Compound  System  Theory  Remark  Result
F-terminated Si(100)-(2×1) (one F per dimer atom)  etch step (*Si)SiF3 + HCl(g) → *SiH + SiClF3(g) (HCl breaking the last Si-Si back bond; once the site has reacted with 2 F2), 1.18 nm² cell  r2SCAN+rVV10  not checked against measurements  E_ads = E(surface + reactant) − E(surface) − E(reactant) -0.16 eV
amorphous SiO2 with 4.1 F per nm²  ligand transfer F* + BCl3 → Cl* + BFCl2, which hands Cl to a top Si atom (originally bonded to 3 O and 1 F), 1.45 nm² cell  r2SCAN+rVV10  not checked against measurements; one patch of a glass that a learned potential made  E_ads of the reactant prior to reaction (more negative = stronger binding) -0.47 eV; reaction energy at infinite separation of both reactants and products -0.03 eV; reaction energy with products still adsorbed, relative to the separated reactants -0.24 eV; E_des of the gaseous product 0.21 eV